First-principles data

Q: What does LAK give for Ta2Be17 (R-3m) (DFT-r2SCAN optimised crystal structure)?
A: The ⟨vF⟩ is 6.52 ×10⁵ m/s.

Task: estimate the hybrid DFT (HSE06) result for A15 Mo3Ir (DFT-r2SCAN optimised crystal structure) (remark: the lattice has imaginary phonons at 295 K in one or more functionals).
Answer: ⟨vF⟩ 4.16 ×10⁵ m/s